## uncovered (111) face of iridium, surface Ir atom (bonded to 9 Ir, and to Cl and Ta of the adsorbate; 0.1 Å above the adsorbate-free surface's top heavy atom; one of 2 alike) beside intact adsorbed TaCl5, coverage 0.98 per nm²
RPBE ΔSCF on r2SCAN+rVV10 geometries results
remark: its lab check passed, but had no case like this
Ir 4f7/2 binding energy (referenced to the Fermi level, calibrated to one measured line): 60.55 eV
Ir 4f7/2 relative binding energy (substrate line set to zero): -0.26 eV